Calculations on trigonal CoPd2Au6Zn9 (space group P-31m) with r²SCAN yield a volume per atom of 14.9 Å³/atom.